According to r2SCAN, NbTaCuTe$_4$ (Pm) has an electrons per atom (filled shells, Te 5s) of 1.8, a band centre from the Fermi level (filled shells, Te 5s) of -11.57 eV, an electrons per atom (filled shells, Te 5p) of 4.3 and a band centre from the Fermi level (filled shells, Te 5p) of -3.23 eV.

According to r2SCAN+rVV10, C10H14N8O5 (Pmmn) has an electrons per atom (filled shells, N 2p) of 3.6 and a band centre from the valence band top (filled shells, N 2p) of -4.86 eV.

At the r2SCAN level, Dy$_5$Ge$_3$C (P6$_3$/mcm) shows an electrons per atom (filled shells, Dy 5d) of 2.0, an electrons per atom (filled shells, Ge 4s) of 1.4, a band centre from the Fermi level (filled shells, Ge 4s) of -8.03 eV, an electrons per atom (filled shells, Ge 4p) of 3.2, a band centre from the Fermi level (filled shells, Ge 4p) of -1.79 eV and an electrons per atom (filled shells, C 2p) of 3.2.

At the r2SCAN level, Y3Rh9Sn3As2 (P-62m) shows an electrons per atom (filled shells, Sn 5p) of 2.6, a band centre from the Fermi level (filled shells, Sn 5p) of -3.82 eV, an electrons per atom (filled shells, As 4s) of 1.5, a band centre from the Fermi level (filled shells, As 4s) of -12.96 eV, an electrons per atom (filled shells, As 4p) of 3.4 and a band centre from the Fermi level (filled shells, As 4p) of -5.41 eV.